First-principles data

We ran ωB97M-V//r²SCAN+rVV10 on the reaction N-H* + HfCl4 → N-HfCl3* + HCl at a full inhibitor layer of methanesulfonic acid (bound by MeSO3H + NH2* → CH3SO3* + NH3; 3.4 per nm²) on NH2/NH-terminated amorphous Si3N4 (4.3 NH2/nm², 4.3 NH/nm²) (1.16 nm² cell) (remark: not checked against measurements; its edge-sharing tetrahedra may be unusually reactive; one patch of a glass that a learned potential made; the slab has a lower form) and found that its transition-state energy relative to the separated reactants is 0.60 eV, its barrier height measured from the adsorbed state is 2.20 eV, its ΔETS = ETS(with inhibitor) − ETS(without inhibitor), best site on each surface is 1.93 eV, its final-state energy with products adsorbed, relative to reactants at infinite separation is -0.60 eV and its reaction energy from the separated reactants to the separated products is -0.35 eV.

When the reaction Hf(NMe2)4 → C8H23HfN4* + H* (by C-H scission; Hf(NMe2)4 = tetrakis(dimethylamido)hafnium) at a full inhibitor layer of acetic acid (bound by AcOH → C2H3O2* + ½ H2; 7.6 per nm²), less one molecule per cell, on bare Ru(0001) (1.57 nm² cell) is calculated with r²SCAN+rVV10 (remark: not checked against measurements; an unconfirmed saddle), the transition-state energy relative to the separated reactants is 0.30 eV, the barrier height measured from the adsorbed state is 0.91 eV and the ΔETS = ETS(with inhibitor) − ETS(without inhibitor), best site on each surface is 3.87 eV.

We ran r²SCAN+rVV10 on the reaction MoOCl4 → MoOCl3* + Cl* at a full inhibitor layer of aniline (bound by aniline → C6H6N* + ½ H2; 2.6 per nm²), less one molecule per cell, on Mo (110), bare (1.54 nm² cell) (remark: not checked against measurements) and found that its transition-state energy relative to the separated reactants is -5.98 eV, its barrier height measured from the adsorbed state is 0.18 eV and its final-state energy with products adsorbed, relative to reactants at infinite separation is -6.47 eV.

We ran rev-vdW-DF2 on r²SCAN+rVV10 geometries on the reaction Hf-O + NH3 → Hf-NH2 + H-O of one molecule with one Hf-O bond in amorphous HfO2 (at one 2.04 Å bond picked as typical, with the attacked Hf bonded to 6 O, and the leaving O to 3 Hf at angles of 103° and 140° to the bond) (remark: barely checked against measurements; a learned potential made the glass; other bonds change too; probably about 0.2 eV too low, to judge by coupled cluster on molecules; the search is unsure in glasses with a metal; the attacked bond doesn't fully break; counted from a lower form of the glass) and found that its ΔE‡ (relative to the separated gas molecule and glass) is 2.77 eV.

When the reaction [C5H4N]* + Ru(PhEt)(Et-chd) → [C5H4N]Ru(PhEt)* + Et-chd (Ru(PhEt)(Et-chd) = (1-ethyl-1,4-cyclohexadiene)(ethylbenzene)ruthenium) at a full inhibitor layer of pyridine (bound by pyridine → C5H4N* + ½ H2; 4.5 per nm²), less one molecule per cell, on bare (100) face of TiN (1.78 nm² cell) is calculated with r²SCAN+rVV10 (remark: not checked against measurements; from a constrained structure, not a true saddle), the transition-state energy relative to the separated reactants is 4.64 eV.

When the reaction O-H* + HfCp2Cl2 → O-Hf(C5H5)Cl2* + CpH (HfCp2Cl2 = dichlorobis(cyclopentadienyl)hafnium) at a full inhibitor layer of acetic acid (bound by AcOH + OH* → C2H3O2* + H2O; 3.4 per nm²) on amorphous SiO2 with 4.1×10¹⁴ OH/cm² (1.45 nm² cell) is calculated with ωB97M-V//r²SCAN+rVV10 (remark: not checked against measurements; a spectator ligand has slipped on or left its metal; one patch of a glass that a learned potential made; the slab has a lower form), the transition-state energy relative to the separated reactants is 2.67 eV, the barrier height measured from the adsorbed state is 3.73 eV, the ΔETS = ETS(with inhibitor) − ETS(without inhibitor), best site on each surface is 2.48 eV and the final-state energy with products adsorbed, relative to reactants at infinite separation is 1.39 eV.

When the reaction RuCp2 → C10H9Ru* + H* (by C-H scission; RuCp2 = bis(cyclopentadienyl)ruthenium) at a full inhibitor layer of butylphosphonic acid (bound by BuPO3H2 → PC4H10O3* + ½ H2; 5.4 per nm²) on Cu (111), bare (1.48 nm² cell) is calculated with rev-vdW-DF2//r²SCAN+rVV10 (remark: not checked against measurements; a surface atom is drawn up, over an unknown barrier; an inhibitor lifts off the surface, over an unknown barrier; from a constrained structure, not a true saddle; includes a rearrangement of the surface; the inhibitors move aside, over an unknown barrier), the transition-state energy relative to the separated reactants is 3.41 eV, the barrier height measured from the adsorbed state is 3.80 eV and the ΔETS = ETS(with inhibitor) − ETS(without inhibitor), best site on each surface is 2.94 eV.

When the reaction Si-N + HF → Si-F + H-N of one molecule with one Si-N bond in amorphous Si4O5N2 (mean over 3 typical bonds) is calculated with PBE0-D3(BJ) on r²SCAN+rVV10 geometries (remark: barely checked against measurements; a learned potential made the glass; probably about 0.2 eV too low, to judge by coupled cluster on molecules; at some sites the attacked bond doesn't fully break; at some sites a higher saddle may lie on the way), the ΔE‡ (relative to the separated gas molecule and glass) is 1.02 eV and the activation energy relative to the molecule's lowest-energy state next to the bond is 1.42 eV.

We ran r²SCAN on r²SCAN+rVV10 geometries on the reaction Sr-O + H2O → Sr-OH + H-O of one molecule with one Sr-O bond in amorphous SrTiO3 (at one 2.63 Å bond picked for a low transition state, with the attacked Sr bonded to 7 O, and the leaving O to 1 Ti and 3 Sr at angles of 90°, 118° and 145° to the bond) (remark: barely checked against measurements; a learned potential made the glass; other bonds change too; probably about 0.2 eV too low, to judge by coupled cluster on molecules; the search is unsure in glasses with a metal; the attacked bond doesn't fully break) and found that its ΔE‡ (relative to the separated gas molecule and glass) is -0.85 eV.

When the reaction Hf(MeCp)2Me(OMe) → C14H19HfO* + H* (by C-H scission; Hf(MeCp)2Me(OMe) = methoxo(methyl)bis(methylcyclopentadienyl)hafnium) at a full inhibitor layer of butylphosphonic acid (bound by BuPO3H2 → PC4H10O3* + ½ H2; 5.4 per nm²), less one molecule per cell, on W (110), bare (1.48 nm² cell) is calculated with rev-vdW-DF2//r²SCAN+rVV10 (remark: not checked against measurements; from a constrained structure, not a true saddle; the reference layer relaxed to a lower form), the transition-state energy relative to the separated reactants is 4.27 eV, the barrier height measured from the adsorbed state is 4.85 eV and the ΔETS = ETS(with inhibitor) − ETS(without inhibitor), best site on each surface is 6.67 eV.

We ran optB88-vdW//r²SCAN+rVV10 on the reaction Ru(dmpd)2 → Ru(dmpd)* + dmpd* (with further changes of bonds; Ru(dmpd)2 = bis(2,4-dimethylpentadienyl)ruthenium) on clean C54-TiSi2(001) surface (1.57 nm² cell) (remark: r2SCAN+rVV10 missed its lab check on barriers; a higher saddle may lie on the way; other bonds change too; the saddle may be that of another motion; the slab has a lower form) and found that its transition-state energy relative to the separated reactants is -1.92 eV.

When the reaction AlMe3 → AlMe2* + Me* (AlMe3 = trimethylaluminium) at a full inhibitor layer of (dimethylamino)trimethylsilane (bound by SiMe3(NMe2) + H* → SiC3H9* + C2H7N; 2.7 per nm²), less one molecule per cell, on amorphous Al2O3 with 7.2 OH per nm² (1.11 nm² cell) is calculated with r²SCAN+rVV10 (remark: not checked against measurements; from a constrained structure, not a true saddle; one patch of a glass that a learned potential made; the slab has a lower form), the transition-state energy relative to the separated reactants is 0.19 eV, the barrier height measured from the adsorbed state is 1.99 eV and the ΔETS = ETS(with inhibitor) − ETS(without inhibitor), best site on each surface is 1.49 eV.

We ran r²SCAN+rVV10 on the reaction O-H* + Hf(NMe2)4 → O-Hf(NMe2)3* + HNMe2 (Hf(NMe2)4 = tetrakis(dimethylamido)hafnium) at a full inhibitor layer of aniline (bound by aniline + OH* → C6H6N* + H2O; 2.7 per nm²), less one molecule per cell, on amorphous MoO3 with an OH density of 4.1 nm⁻², as a model of native Mo oxide (1.46 nm² cell) (remark: not checked against measurements; from a constrained structure, not a true saddle; one patch of a glass that a learned potential made; the true top may be higher) and found that its transition-state energy relative to the separated reactants is -1.43 eV and its barrier height measured from the adsorbed state is 0.43 eV.

When the reaction O-H* + HfCp(OMe)3 → O-Hf(C5H5)(OMe)2* + MeOH (HfCp(OMe)3 = (cyclopentadienyl)trimethoxohafnium) on amorphous Ta2O5 with 4.7 OH per nm² (1.27 nm² cell) is calculated with ωB97M-V//r²SCAN+rVV10 (remark: r2SCAN+rVV10 missed its lab check on barriers; one patch of a glass that a learned potential made; the slab has a lower form), the transition-state energy relative to the separated reactants is -1.75 eV.

We ran optB88-vdW//r²SCAN+rVV10 on the reaction Ru(tmm)(CO)3 → Ru(tmm)(CO)2* + CO (Ru(tmm)(CO)3 = tricarbonyl(trimethylenemethane)ruthenium) at a full inhibitor layer of acetic acid (bound by AcOH + OH* → C2H3O2* + H2O; 3.8 per nm²), less one molecule per cell, on amorphous-like RuO2 layer on Ru(0001) with 3.8 surface OH per nm² (modelling Ru's native oxide) (1.57 nm² cell) (remark: not checked against measurements; from a constrained structure, not a true saddle; its electronic state is in doubt; one patch of a glass that a learned potential made; the reference layer relaxed to a lower form; the true top may be higher) and found that its transition-state energy relative to the separated reactants is 0.51 eV, its barrier height measured from the adsorbed state is 1.45 eV and its ΔETS = ETS(with inhibitor) − ETS(without inhibitor), best site on each surface is 0.22 eV.

We ran rev-vdW-DF2 on r²SCAN+rVV10 geometries on the reaction Si-Si + H2O → Si-OH + H-Si of one molecule with one Si-Si bond in x = 1.5 composition of a-SiOₓ modeled by Si44O66 (at one 2.33 Å bond picked as typical, with the attacked Si bonded to 3 O and 1 Si, and the leaving Si to 1 O and 3 Si at angles of 104°, 108° and 114° to the bond) (remark: barely checked against measurements; the glass is a bond-switching model; other bonds change too; probably about 0.2 eV too low, to judge by coupled cluster on molecules; the highest of 2 saddles) and found that its ΔE‡ (relative to the separated gas molecule and glass) is 1.95 eV and its activation energy relative to the molecule's lowest-energy state next to the bond is 2.28 eV.

When the reaction Si-H + NH3 → Si-NH2 + H2 of one molecule with one Si-H bond in hydrogenated amorphous silicon nitride (SiN:H) with 20% H (modelled as Si44N62H26) (at one 1.48 Å bond picked for a low transition state, with the attacked Si bonded to H at 1.48, N at 1.72, N at 1.73 and N at 1.75 Å, and the leaving H to 1 Si) is calculated with PBE0-D3(BJ) on r²SCAN+rVV10 geometries (remark: barely checked against measurements; the glass is a bond-switching model; probably about 0.2 eV too low, to judge by coupled cluster on molecules; the highest of 2 saddles), the ΔE‡ (relative to the separated gas molecule and glass) is 0.91 eV and the activation energy relative to the molecule's lowest-energy state next to the bond is 0.69 eV.

We ran rev-vdW-DF2 on r²SCAN+rVV10 geometries on the reaction Si-CH3 + HF → Si-F + CH4 of one molecule with one Si-CH3 bond in porous low-k organosilicate glass (SiCOH) with two methyl groups per three Si atoms (simulated as Si27C18O45H54) (at one 1.83 Å bond picked as typical, with the attacked Si bonded to 3 O and 1 C, and the leaving C to 3 H and 1 Si at angles of 110°, 110° and 112° to the bond) (remark: barely checked against measurements; the glass is a bond-switching model; probably about 0.2 eV too low, to judge by coupled cluster on molecules) and found that its ΔE‡ (relative to the separated gas molecule and glass) is 1.44 eV and its activation energy relative to the molecule's lowest-energy state next to the bond is 1.85 eV.

We ran HSE06-D3(BJ)//r²SCAN+rVV10 on the reaction O-H* + Hf(NMe2)4 → O-Hf(NMe2)3* + HNMe2 (Hf(NMe2)4 = tetrakis(dimethylamido)hafnium) at a full inhibitor layer of aniline (bound by aniline + OH* → C6H6N* + H2O; 2.7 per nm²) on amorphous TiO2 with 4.1 OH per nm² (1.46 nm² cell) (remark: not checked against measurements; one patch of a glass that a learned potential made) and found that its transition-state energy relative to the separated reactants is -1.22 eV, its barrier height measured from the adsorbed state is 1.06 eV and its ΔETS = ETS(with inhibitor) − ETS(without inhibitor), best site on each surface is 1.10 eV.

When the reaction Si-N + NH3 → Si-NH2 + H-N of one molecule with one Si-N bond in amorphous SiCN:H with a hydrogen content of 39 at.% (simulation cell Si36N22C28H54) (at one 1.72 Å bond picked as typical, with the attacked Si bonded to 2 N and 2 C, and the leaving N to 3 Si at angles of 113° and 121° to the bond) is calculated with rev-vdW-DF2 on r²SCAN+rVV10 geometries (remark: barely checked against measurements; the glass is a bond-switching model; probably about 0.2 eV too low, to judge by coupled cluster on molecules; the attacked bond doesn't fully break; a higher saddle may lie on the way), the ΔE‡ (relative to the separated gas molecule and glass) is 2.13 eV and the activation energy relative to the molecule's lowest-energy state next to the bond is 2.55 eV.

When the reaction Si-O + H2 → Si-H + H-O of one molecule with one Si-O bond in Si2N2O glass (at one 1.68 Å bond picked for a low product, with the attacked Si bonded to 3 O and 1 N, and the leaving O to 2 Si at an angle of 89° to the bond) is calculated with r²SCAN+rVV10 (remark: barely checked against measurements; a learned potential made the glass; probably about 0.2 eV too low, to judge by coupled cluster on molecules), the ΔE‡ (relative to the separated gas molecule and glass) is 2.32 eV and the activation energy relative to the molecule's lowest-energy state next to the bond is 2.01 eV.

When the reaction Ru(tmm)(CO)3 → Ru(tmm)(CO)2* + CO (Ru(tmm)(CO)3 = tricarbonyl(trimethylenemethane)ruthenium) at a full inhibitor layer of 3-hexyne (bound by hexyne + H* → C6H11*; 2.8 per nm²) on Cu2O(100) with 5.6 bridging OH per nm² (a model of copper's native oxide) (1.43 nm² cell) is calculated with r²SCAN+rVV10 (remark: not checked against measurements; a higher saddle may lie on the way; an unconfirmed saddle), the transition-state energy relative to the separated reactants is 2.13 eV, the barrier height measured from the adsorbed state is 2.65 eV and the ΔETS = ETS(with inhibitor) − ETS(without inhibitor), best site on each surface is 1.66 eV.

When the reaction Al-N + H2 → Al-H + H-N of one molecule with one Al-N bond in AlN glass (lowest found in a search over such bonds) is calculated with r²SCAN+rVV10 (remark: barely checked against measurements; a learned potential made the glass; probably about 0.2 eV too low, to judge by coupled cluster on molecules; the search is unsure in glasses with a metal; the molecule may have easier ways to react), the ΔE‡ (relative to the separated gas molecule and glass) is 0.75 eV.

We ran r²SCAN+rVV10 on the reaction HfCpCl3 → Hf(C5H5)Cl2* + Cl* (HfCpCl3 = trichloro(cyclopentadienyl)hafnium) on hydroxylated m-ZrO2(-111) with 4.5 bridging OH/nm² (1.33 nm² cell) (remark: this method missed its lab check on barriers) and found that its transition-state energy relative to the separated reactants is -2.16 eV.

We ran PBE0-D3(BJ) on r²SCAN+rVV10 geometries on the reaction Si-O + HCl → Si-Cl + H-O of one molecule with one Si-O bond in amorphous SiO2 with one OH group to six Si (modelled as Si36O75H6) (at one 1.64 Å bond picked for a low transition state, with the attacked Si bonded to 4 O, and the leaving O to 2 Si at an angle of 125° to the bond) (remark: barely checked against measurements; the glass is a bond-switching model; probably about 0.2 eV too low, to judge by coupled cluster on molecules; the highest of 2 saddles; a higher saddle may lie on the way) and found that its ΔE‡ (relative to the separated gas molecule and glass) is 0.68 eV and its activation energy relative to the molecule's lowest-energy state next to the bond is 1.11 eV.